DFT results

amorphous InGaZnO₄, H atom (neighbours In at 1.69 Å (which has 4 O); nearest O at 2.56 and 2.70 Å; H at 2.24 Å) at an O vacancy holding two H (charge 0; as two H on metals; the missing O was bonded to 2 In and 1 Ga; nearest metals In at 2.0 Å, Ga at 2.0 Å, In at 2.9 Å, Ga at 3.6 Å and Ga at 3.9 Å) | DFT-r2SCAN (remark: such values missed their lab check, which had only other elements; a learned potential made the glass; includes a lasting rearrangement of the glass) | quadrupole coupling C_Q of ²H 0.065 MHz | field-gradient asymmetry η 0.04